Calculations on an isolated Ru solute atom in inverse Heusler CoFe2Ge with r2SCAN (remark: it replaces Fe) yield an E_sol at the solubility limit of 0.27 eV, a volume change of 3.8 Å³ per solute atom and a magnetic moment of the solute atom of 0.1 Bohr magnetons. Calculations on an isolated P solute atom in Ru2GdSiC (space group No. 63) with r2SCAN (remark: it replaces Si) yield an E_sol at the solubility limit of -0.11 eV and a volume change of -2.0 Å³ per solute atom.